Simulation summary

ScHfPt4Si2 (Amm2), Ge substituting for Si (next to 3 Hf and 6 Pt), 12.5% Ge
functional: DFT-HSE06
density of states N(E) averaged over approximately EF ± 0.4 eV: 0.236 states/eV per atom

CaRuGa2 (Pnma, orthorhombic)
functional: r2SCAN+SOC
density of states N(E) averaged over approximately EF ± 0.4 eV: 0.472 states/eV per atom